Calculated properties

At the HSE06@PBE level, β-Si3N4 (uniaxial strain ∥ [0001]: -1.6%) shows a calculated band gap of 5.97 eV. Experiment gives unstrained Si3N4 (amorphous) a band gap of 5.0 eV (approximate value).

At the OFR2 level, rutile WO2 (space group P4_2/mnm) (external pressure of 3 GPa) shows a calculated band gap of 0.00 eV.